a free-standing (101) film of 8 cation layers cut from polar orthorhombic (Pca21) HfO2, polar axis c, at +3% biaxial strain, with 1 × (OH⁻ added on the positive face and H⁺ added on the negative face) per 39 Å² cell
functional: HSE06 on r²SCAN+rVV10 geometries
remark: not checked against measurements; the bare film is only metastable; sensitive to the arrangement of H
ionization energy shift with respect to the bare film (referenced to the bulk band edge, average of both faces): 0.20 eV

Pca2_1 Hf0.5Zr0.5O2 (101) slab in vacuum (8 cation layers), polarization along the c axis, alternating Hf/Zr layers, per 37 Å² surface cell: 3 adsorbed H2O per side, 1 H⁺ moved from the positive to the negative side
functional: r²SCAN+rVV10
remark: not checked against measurements; the bare film is only metastable; sensitive to the arrangement of H
ionization energy shift with respect to the bare film (referenced to the bulk band edge, average of both faces): -1.14 eV